Simulation summary

[HSE] Sn3IrLa, thin (100)-oriented layer, slab thickness of about 10 Å, indexed in the ordered cell, Sn atoms nearest the surface replaced with Ge: work function = 4.00 eV
[r²SCAN] Mg5RhAg (P4/mmm), neutral Rh vacancy, 28-atom cell: density of electronic states g(E) within roughly 0.4 eV on either side of the Fermi level = 0.405 states/eV per atom
[SevenNet-l3i5 (machine-learned potential)] La2Ir3RhGe4 (P-4m2), neutral Rh-on-Ge antisite (site 1 of 3), 30-atom cell, from the pure elements: ΔE_f = 0.87 eV
[GGA-PBEsol] AlFr2Sb2 (C2/c, monoclinic), Pb_{Al} center, substitution level 1/6: substitution energy E_sub = 0.39 eV
[PET-MAD-S 1.6 (machine-learned potential)] Sc2NbB6 (P6/mmm): elastic stiffness constant C44 = 203.3 GPa, isotropic Poisson ratio (VRH) = 0.112, longitudinal sound speed in the polycrystalline material = 9.591 km/s, S-wave velocity of the polycrystalline material = 6.341 km/s, Debye temperature derived from elastic moduli = 969.9 K
[r²SCAN] HfPt2NiSi4 (Pm), Au substituting for Pt (9-fold site), 1 in 8: density of electronic states g(E) within roughly 0.4 eV on either side of the Fermi level = 0.335 states/eV per atom
[LDA] Rh6Nb7 (R-3m, rhombohedral), (10-11) slab, slab thickness = 8.9 Å: work function = 4.14 eV
[HSE12s] Al3Ga4Ag (C2/m, monoclinic), (010) slab, slab thickness = 4.3 Å: calculated electronic band gap = 0.00 eV
[r²SCAN] CsZnAs (C2/m), (010) surface, 4.2 Å film: CBM depth below vacuum = 2.89 eV
[GGA-PBEsol] Ca2AsI (R-3m), (11-20) surface, 4.3 Å film: surface energy = 0.62 J/m^2
[HSE] SrBa, thin (001)-oriented layer, approx. thickness 10 Å, Eu instead of the outermost Sr: max. atomic spin moment m_s = 6.788 μ_B
[HSE] Cd2MgTe3 (Cmc21, orthorhombic), (110) slab, slab thickness = 4.5 Å: CBM depth below vacuum = 2.97 eV
[HSE06+D3(BJ)] Hf2Sn2S5Se3 (Pm): calculated maximum gap around the Fermi energy = 1.280 eV, calculated highest occupied to lowest unoccupied eigenvalue gap = 1.280 eV
[r²SCAN] CoHfSi (Pnma, orthorhombic), Sc_{Hf} center, substitution level 1/8: substitution energy E_sub = 0.11 eV
[MACE-MPA-0 (machine-learned potential)] RuPtNi2 (I-4m2), (100) surface, 3.6 Å film: surface energy = 2.04 J/m^2
[r²SCAN] PbSnRu2O6 (R3), V substituting for Ru (site 1 of 2), 1 in 6: substitution energy E_sub = -4.53 eV
[DD-r²SCANH] BeMgSi2P4 (I-4, tetragonal), Cd_{Mg} center, substitution level 1/4: calculated maximum gap around the Fermi energy = 2.106 eV, calculated highest occupied to lowest unoccupied eigenvalue gap = 2.106 eV
[HISS] Ni2TiSc (P4/mmm, tetragonal): density of electronic states g(E) within roughly 0.4 eV on either side of the Fermi level = 0.523 states/eV per atom
[SG4] Ga7Ag (Fm-3m, cubic), Ge_{Ga} center (next to 12 Ga), substitution level 1/28 (remark: doubtful): density of electronic states g(E) within roughly 0.4 eV on either side of the Fermi level = 0.399 states/eV per atom
[r²SCAN+SOC] Rb4CsBr5 (I4/mmm, tetragonal), (110) slab, slab thickness = 6.9 Å (remark: doubtful: it includes the strain energy of another functional's geometry): surface energy = 0.11 J/m^2
[r²SCAN] Co2RhFe3 (P4/mmm, tetragonal), v_{Rh}^{×} center, 24 atoms per supercell: maximum displacement of a host atom from its unrelaxed position = 0.088 Å
[r²SCAN] CuTaTi (P4/nmm, tetragonal), C_{i}^{×} center, 24-atom supercell, elemental reference states: ΔE_f = -1.17 eV
[LDA] Cu2HgBr3I (Cm), neutral Br vacancy (site 1 of 2), 35-atom cell, from the pure elements (remark: doubtful: it includes the strain energy of another functional's geometry): ΔE_f = 2.25 eV
[r²SCAN] CrRuP2 (Pmc21, orthorhombic), (010) slab, slab thickness = 12.2 Å: surface energy = 2.39 J/m^2